Simulation summary

crystal; system; functional; remark; thermochemical threshold at 0 K [eV]
gas-phase dissociative ionization e⁻ + Cr(acac) → Cr⁺ + acac + 2 e⁻; acac: acetylacetonato; CCSD(T)//ωB97X-D3(BJ); not checked against measurements; 10.42
the gas-phase dissociative electron attachment e⁻ + Pt(OH)(dmap) → Pt(OH)⁻ + dmap; dmap: 1-dimethylamino-2-propoxo; ωB97M-V//ωB97X-D3(BJ); not checked against measurements; 2.36
gas-phase dissociative electron attachment e⁻ + MoCpCl2 → MoCpCl + Cl⁻; -; CCSD(T)//ωB97X-D3(BJ); not checked against measurements; 0.31
dissociative electron attachment to gas-phase WCl3Br2 yielding Cl⁻ and WCl2Br2; -; CCSD(T)//ωB97X-D3(BJ); "not checked against measurements; some of this molecule's thresholds have a large triples correction"; -0.84
gas-phase dissociative ionization e⁻ + As(OH)(OiPr)2 → As(OiPr)2⁺ + OH + 2 e⁻; -; B2GP-PLYP-D3(BJ)//ωB97X-D3(BJ); not checked against measurements; 10.35
gas-phase dissociative electron attachment e⁻ + NbCl4(NHMe) → NbCl4⁻ + NHMe; -; CCSD(T)//ωB97X-D3(BJ); "not checked against measurements; a large triples correction"; 0.20
electron-impact cracking of Nb(SH)5 gas to Nb(SH)4⁺ + SH + 2e⁻; -; CCSD(T)//ωB97X-D3(BJ); not checked against measurements; 9.35
gas-phase ion-pair formation e⁻ + TiCl3(SMe) → TiCl3⁻ + SMe⁺ (rearranged) + e⁻; -; B2GP-PLYP-D3(BJ)//ωB97X-D3(BJ); not checked against measurements; 8.85
gas-phase dissociative electron attachment e⁻ + Ga(OH)(Me-amd)2 → Ga(OH)(Me-amd)⁻ + Me-amd; Me-amd: N,N'-dimethylacetamidinato; B2GP-PLYP-D3(BJ)//ωB97X-D3(BJ); not checked against measurements; 2.66
gas-phase dissociative ionization e⁻ + Sn(NMe2)2 → Sn(NMe2) + NMe2⁺ (rearranged) + 2 e⁻; -; r2SCAN-D4//ωB97X-D3(BJ); not checked against measurements; 8.34
gas-phase ion-pair formation e⁻ + Hf(NHMe)(NMe2)3 → Hf(NHMe)(NMe2)2⁺ + NMe2⁻ + e⁻; -; ωB97M-V//ωB97X-D3(BJ); not checked against measurements; 8.95
gas-phase dissociative electron attachment e⁻ + AlMe(dmae) → Al(dmae) + CH3⁻; dmae: 2-dimethylaminoethoxo; CCSD(T)//ωB97X-D3(BJ); not checked against measurements; 1.76
dissociative electron attachment to gas-phase ZrF4(OH2) yielding ZrF3(OH2)⁻ + F; -; CCSD(T)//ωB97X-D3(BJ); not checked against measurements; 5.96
gas-phase dissociative ionization e⁻ + PMe2(OiPr) → PMe2⁺ + OiPr + 2 e⁻; -; ωB97M-V//ωB97X-D3(BJ); not checked against measurements; 11.47
gas-phase ion-pair formation e⁻ + MoO2H(iPr-amd) → Mo(O)H(iPr-amd)⁺ + O⁻ + e⁻; iPr-amd: N,N'-diisopropylacetamidinato; ωB97M-V//ωB97X-D3(BJ); not checked against measurements; 11.21
the gas-phase dissociative ionization e⁻ + BBr3(NHMe2) → BBr2(NHMe2) + Br⁺ + 2 e⁻; -; PBE0-D3(BJ)//ωB97X-D3(BJ); not checked against measurements; 15.80